Computed values

r2SCAN+rVV10 predicts that Co on As's site in monoclinic As2Se3 [P21/c] (on the 4e site with 3 Se neighbours at a mean 2.42 Å) has a distance from the Co atom to its nearest neighbour, Se (charge -1) of 2.36 Å and a displacement of the Co atom from the lattice site (charge -1) of 0.51 Å.